* In2Sc3YN6 (P2/m, monoclinic), V_Sc^{0} center (site 1 of 2), 24-atom supercell, elemental reference states: DFT (PBEsol) (remark: doubtful) formation energy 9.7 eV
* InNiRh2C (P4/mmm, tetragonal), V_In^{0} center, 30-atom supercell, elemental reference states: hybrid DFT (HSE06) (remark: doubtful: it includes the strain energy of another functional's geometry) formation energy 2.2 eV